Sn adatom on Au(111) / r2SCAN+rVV10 / energy change on exchange with a surface atom 0.608 eV